First-principles data

When the reaction Zr(N(CH₃)₂)4(g) + Si₂H₆(g) → Zr(N(CH₃)₂)3(SiH₃)(g) + SiH₃N(CH₃)₂(g) is calculated with ωB97X-D3(BJ), the internuclear separation of the reacting Zr–N bond in the first reactant is 2.05 Å, the Zr-N Mayer BO (reacting bond, reactant 1) is 0.90, the Zr Hirshfeld charge (first reactant) is 0.67 e, the Si-Si bond length (reacting bond, second reactant) is 2.33 Å, the MBO of the reacting Si–Si bond in reactant 2 is 0.95 and the Hirshfeld charge q(Si) at the reaction centre of the second reactant is 0.2 e.